DFT results

When the reaction Li* + F* + C2H6(g) → Li(C2H5)* + HF(g) at a top Li atom (originally bonded to 5 F) on (100) surface of LiF (simulation cell with a 1.18 nm² cross-section parallel to the surface) is calculated with HSE06-D3(BJ)//r²SCAN+rVV10 (remark: not checked against measurements), the ligand-uptake reaction energy is 3.63 eV.
We ran rev-vdW-DF2//r²SCAN+rVV10 on the reaction Zr(CH3)2* + F* + CH4(g) → Zr(CH3)3* + HF(g) at the added Zr atom (originally bonded to 6 F) on β-ZrF$_{4}$(100) with one added ZrF$_{4}$ unit (simulation cell with a 1.54 nm² cross-section parallel to the surface) (remark: not checked against measurements) and found that its ligand-uptake reaction energy is 2.47 eV.
We ran RPBE//r²SCAN+rVV10 on the reaction Ga(CH3)* + F* + CH4(g) → Ga(CH3)2* + HF(g) at a top Ga atom (originally bonded to 5 F) on amorphous GaF3 (1.39 nm² cell) (remark: not checked against measurements; a state may be metastable; one site of one small amorphous model) and found that its ligand-uptake reaction energy is 1.96 eV.
When the reaction Co* + Cl* + HNMe2(g) → Co(NMe2)* + HCl(g) at a top Co atom (originally bonded to 5 Cl) on CoCl2(10-14) (1.49 nm² cell) is calculated with HSE06-D3(BJ)//r²SCAN+rVV10 (remark: not checked against measurements), the ligand-uptake reaction energy is 0.75 eV.
When the reaction Zn* + F* + Hhfac(g) → Zn(hfac)* + HF(g) at a top Zn atom (originally bonded to 4 F and 1 O) on fluorinated wz-ZnO(10$\bar{1}$0), 11.9 F nm⁻² (simulation cell with a 1.34 nm² cross-section parallel to the surface) is calculated with RPBE//r²SCAN+rVV10 (remark: not checked against measurements; the surface is metastable, as it has a lower form), the ligand-uptake reaction energy is 1.15 eV.
When the reaction La(acac)* + Cl* + Hacac(g) → La(acac)2* + HCl(g) at a top La atom (originally bonded to 8 Cl) on (10$\bar{1}$0) surface of LaCl$_{3}$ (simulation cell with a 1.96 nm² cross-section parallel to the surface) is calculated with rev-vdW-DF2//r²SCAN+rVV10 (remark: not checked against measurements), the ligand-uptake reaction energy is -0.20 eV.
We ran HSE06-D3(BJ)//r²SCAN+rVV10 on the reaction Si* + F* + H2(g) → SiH* + HF(g) at a top Si atom (originally bonded to 3 O and 1 F) on a-SiO$_{2}$ with 4.1 F/nm² (simulation cell with a 1.45 nm² cross-section parallel to the surface) (remark: not checked against measurements; one patch of a glass that a learned potential made) and found that its ligand-uptake reaction energy is 1.27 eV.
We ran ωB97M-V//r²SCAN+rVV10 on the reaction Hf* + F* + HCOOH(g) → Hf(HCOO)* + HF(g) at a top Hf atom (originally bonded to 5 F and 1 O) on a-HfO$_{2}$ with 6.7 F/nm² (simulation cell with a 1.19 nm² cross-section parallel to the surface) (remark: not checked against measurements; one patch of a glass that a learned potential made; the surface is metastable, as it has a lower form) and found that its ligand-uptake reaction energy is -0.19 eV.